DFT (LDA) gives a cobalt dopant on a platinum site (Co_{Pt}) in Pt2YB [No. 153] (1 of 18 replaced) a calculated HOMO-LUMO energy gap ΔEHL of 0.000 eV. DFT (LDA) gives Os2RuP12 [No. 2] (remark: doubtful) a hole effective mass (harmonic mean over directions) of 0.541 m_e. EV93 gives Al2CuAg2 [No. 166] a DOS within ~0.2 eV of EF of 0.301 states/eV per atom. DFT-r2SCAN gives Ni2SnSeS2 [No. 12] a DOS within ~0.4 eV of EF of 0.505 states/eV per atom, a Voigt–Reuss–Hill shear modulus of 26.52 GPa, a Young's modulus E in the Hill approximation of 68.32 GPa, a highest Gamma-point phonon wavenumber of the calculated cell of 349.3 cm-1, an energy of mixing ΔE_mix (reference states: SnNi2Se3 and SnNi2S3, both in space group P-3m1) of 25.22 meV/atom and a νH of 0.288. MACE-MPA-0 (machine-learned potential) gives GaKPH [No. 156] a bulk modulus K of 39 GPa. DFT-PBEsol predicts that PtNiCo8Pd2Cu4 [No. 139] has an atomic volume of 12 Å3/atom. WC predicts that a chlorine dopant on a phosphorus site (Cl_{P}) in zinc-blende gallium(III) phosphide (1 of 16 replaced) (remark: doubtful: it includes the strain energy of another functional's geometry) has a ΔE_sub of 1.9 eV. SevenNet-0 (machine-learned potential) predicts that ZnPtSrBa [No. 160] has a ΔEf of -0.7 eV per atom. MS0 gives In6GaTe4Se3 [Cm] a DOS within ~0.4 eV of EF of 0.389 states/eV per atom. WC predicts that a platinum dopant on a germanium site (Pt_{Ge}) in quartz-type germania (1 of 9 replaced) has a net spin magnetisation per cell of 2 μB and a largest single-site spin moment (m_max) of 0.896 μB. DFT (LDA) gives the Cd4S3Se(010) surface [No. 12] (slab thickness = 7.7 Å) an electron affinity (EA) of 5.2 eV. DFT-r2SCAN gives the neutral bismuth vacancy (V_{Bi}) in PdBi2 [No. 205] (24 atoms/cell) a mean outward NN displacement Δr around the defect of -0.081 Å and a greatest distance moved by any host atom of 0.477 Å. r2SCAN+D4+SOC predicts that the CuBaBSe3(001) surface [No. 12] (slab thickness = 7.1 Å) has a calculated Eg of 1.4 eV. DFT (LDA) gives neutral antisite arsenic on the gallium sublattice (As_{Ga}) (site 4 of 6) in Ga6In2P3As5 [No. 1] (32-atom cell, chemical potentials of the pure elements) (remark: doubtful: it includes the strain energy of another functional's geometry) a defect formation enthalpy ΔHf of 2.0 eV. DFT-r2SCAN predicts that the (010) surface of La3Ni2Si3 [Cmcm] (10.9 Å film) has an E_vac − EF of 3.0 eV. DFT-PBEsol gives the GaNiPdTi(110) surface [No. 216] (slab thickness = 8.5 Å) a DOS within ~0.2 eV of EF of 0.759 states/eV per atom.